With DFT (r2SCAN), we obtain for CaPd₃O₄ [Pm3̄n, No. 223] a plasmonic quality −ε1/ε2 at 633 nm of 0.06, a sunlight absorbed by an opaque piece of 61 %, a daylight through a 10 nm film of 47 % and a mean interband ε2 from 800 to 2500 nm of 11.
With DFT (r2SCAN), we obtain for BaZnPb [P6₃/mmc, No. 194] a plasmonic quality −ε1/ε2 at 633 nm of 0.27, a sunlight absorbed by an opaque piece of 50 %, a daylight through a 10 nm film of 39 %, a width of hyperbolic range of 0.00 eV and a mean interband ε2 from 800 to 2500 nm of 22.